Computed values

We ran LAK on r²SCAN geometries on a Ga atom (bonded to 4 O at 1.83 to 1.90 Å) in a-InGaZnO$_{4}$ (cooling rate 270 K/ps) (defect-free, melt-quenched sample 4) (remark: such values missed their lab check; a learned potential made the glass) and found that its quadrupole coupling C_Q of ⁷¹Ga is 11.9 MHz.